Calculated properties

Task: estimate the DFT (r2SCAN) result for an O vacancy in a sandwich of amorphous HfO2 between TiN(001) electrodes (2.0 Å from the electrode's outer plane at interface 1, at a site bonded to 2 Hf + 1 Ti, 8.6×10¹³ per cm²) (remark: one site in one model; not checked against measurements).
Answer: E_form (E_F = electrode Fermi level, μ referenced to molecular O2) 6.02 eV, O scavenging energy, site to electrode interstitial (negative if favorable) 7.62 eV, ΔE(O at this site + existing V_N in electrode → O on the N site), negative if downhill 1.39 eV and energy change on moving this site's O atom to the closer interface (negative if energetically favorable) 1.85 eV